At the DFT (r2SCAN) level, an O vacancy near the interface of SiO2 on the polar faces of GaN (1.1 Å into the amorphous SiO2 from interface 2, the N face, (000-1), of GaN against SiO2, total charge 0, reaction: Si-Si + H2O → Si-OH + H-Si) (remark: one path at one site in one model; an end point may not be fully relaxed; the path dips below its end; only H's modes are counted; not checked against measurements) shows a zero-point correction to the forward barrier (with hydrogen) of -0.159 eV, a zero-point correction to the forward barrier (with deuterium) of -0.112 eV, a zero-point correction to the reverse barrier (with hydrogen) of -0.106 eV, a zero-point correction to the reverse barrier (with deuterium) of -0.075 eV, a zero-point correction to the reaction energy (with hydrogen) of -0.053 eV and a zero-point correction to the reaction energy (with deuterium) of -0.037 eV. According to DFT (r2SCAN), a Ge dangling bond with mixed back-bonding (two O, one Ge) near GeO2-covered Ge(001), model 2 (1.1 Å into the amorphous GeO2 from interface 1, total charge 0, reaction: Ge• + NH3 → Ge-NH2 + H) (remark: one path at one site in one model; the bonds that change differ from those named; the released atom ends up bonded, not free; a carrier stays in the bands, so the reacting atoms have another charge; only H's modes are counted; not checked against measurements) has a zero-point correction to the forward barrier (with hydrogen) of -0.160 eV, a zero-point correction to the forward barrier (with deuterium) of -0.114 eV, a zero-point correction to the reverse barrier (with hydrogen) of -0.121 eV, a zero-point correction to the reverse barrier (with deuterium) of -0.086 eV, a zero-point correction to the reaction energy (with hydrogen) of -0.039 eV and a zero-point correction to the reaction energy (with deuterium) of -0.028 eV. According to DFT (r2SCAN), a regular Si-O bond near the interface of SiO2 on relaxed Si0.25Ge0.75(001) (2.1 Å into the amorphous SiO2 from interface 1, total charge 0, reaction: among the atoms of Si-O + H2, a step that breaks Si-O and H-H and forms Si-H and O-H) (remark: one path at one site in one model; a more direct path may be much lower; only H's modes are counted; not checked against measurements) has a zero-point correction to the forward barrier (with hydrogen) of 0.095 eV, a zero-point correction to the forward barrier (with deuterium) of 0.067 eV, a zero-point correction to the reverse barrier (with hydrogen) of -0.093 eV, a zero-point correction to the reverse barrier (with deuterium) of -0.066 eV, a zero-point correction to the reaction energy (with hydrogen) of 0.188 eV and a zero-point correction to the reaction energy (with deuterium) of 0.133 eV. According to DFT (r2SCAN), a Si dangling bond (backed by two Ge and one Si) near the interface of HfO2/SiO2 on Si0.75Ge0.25(001) strained to Si (0.6 Å into the Si0.75Ge0.25 from interface 4, the lower (001) face of Si0.75Ge0.25 against SiO2, total charge -1, reaction: Si-H → bare Si + H in a nearby bond) (remark: one path at one site in one model; the bonds that change differ from those named; only H's modes are counted; the same calculation in HSE06 missed its lab check) has a zero-point correction to the forward barrier (with hydrogen) of -0.128 eV, a zero-point correction to the forward barrier (with deuterium) of -0.091 eV, a zero-point correction to the reverse barrier (with hydrogen) of -0.115 eV, a zero-point correction to the reverse barrier (with deuterium) of -0.081 eV, a zero-point correction to the reaction energy (with hydrogen) of -0.013 eV and a zero-point correction to the reaction energy (with deuterium) of -0.010 eV. According to DFT (r2SCAN), a regular Al-O bond near the interface of Al2O3 on In-terminated InP(001) (1.3 Å into the amorphous Al2O3 from interface 1, the upper cation-terminated (001) face of InP against Al2O3, total charge 0, reaction: Al-O + H2 → Al-H + H-O) (remark: one path at one site in one model; only H's modes are counted, with one too many at the saddle; not checked against measurements) has a zero-point correction to the forward barrier (with hydrogen) of 0.076 eV, a zero-point correction to the forward barrier (with deuterium) of 0.054 eV, a zero-point correction to the reverse barrier (with hydrogen) of -0.025 eV, a zero-point correction to the reverse barrier (with deuterium) of -0.018 eV, a zero-point correction to the reaction energy (with hydrogen) of 0.101 eV and a zero-point correction to the reaction energy (with deuterium) of 0.072 eV. At the DFT (r2SCAN) level, an unsaturated bond on Si coordinated by two Si atoms and one O atom close to where the HfO2/SiO2 film meets the Si(001) surface (model 2) (0.5 Å into the Si from interface 1, the upper (001) face of Si against SiO2, total charge -1, reaction: Si-H + H in a bond of the channel → bare Si + H2) (remark: one path at one site in one model; the bonds that change differ from those named; an end point may not be fully relaxed; the reactants have a lower arrangement; the products have a lower arrangement; only H's modes are counted; the same calculation in HSE06 missed its lab check) shows a zero-point correction to the forward barrier (with hydrogen) of -0.139 eV, a zero-point correction to the forward barrier (with deuterium) of -0.099 eV, a zero-point correction to the reverse barrier (with hydrogen) of -0.051 eV, a zero-point correction to the reverse barrier (with deuterium) of -0.036 eV, a zero-point correction to the reaction energy (with hydrogen) of -0.088 eV and a zero-point correction to the reaction energy (with deuterium) of -0.062 eV. At the DFT (r2SCAN) level, an O vacancy near the interface of orthorhombic Hf0.5Zr0.5O2(100) on amorphous Al2O3 (0.0 Å into the amorphous Al2O3 from interface 1, total charge +2, reaction: H in the O vacancy + H on a nearby anion → the vacancy + H2) (remark: one path at one site in one model; only H's modes are counted; not checked against measurements) shows a zero-point correction to the forward barrier (with hydrogen) of -0.131 eV, a zero-point correction to the forward barrier (with deuterium) of -0.093 eV, a zero-point correction to the reverse barrier (with hydrogen) of -0.087 eV, a zero-point correction to the reverse barrier (with deuterium) of -0.062 eV, a zero-point correction to the reaction energy (with hydrogen) of -0.044 eV and a zero-point correction to the reaction energy (with deuterium) of -0.031 eV. At the DFT (r2SCAN) level, a Ge dangling bond (backed by two Si and one Ge) near the interface of SiO2 on relaxed Si0.5Ge0.5(001) (0.5 Å into the Si0.5Ge0.5 from interface 2, total charge 0, reaction: Ge-H → bare Ge + H on a nearby anion) (remark: one path at one site in one model; the end is hardly a minimum; only H's modes are counted, with one too many at the saddle; the same calculation in HSE06 missed its lab check) shows a zero-point correction to the forward barrier (with hydrogen) of -0.027 eV, a zero-point correction to the forward barrier (with deuterium) of -0.019 eV, a zero-point correction to the reverse barrier (with hydrogen) of -0.047 eV, a zero-point correction to the reverse barrier (with deuterium) of -0.034 eV, a zero-point correction to the reaction energy (with hydrogen) of 0.021 eV and a zero-point correction to the reaction energy (with deuterium) of 0.015 eV.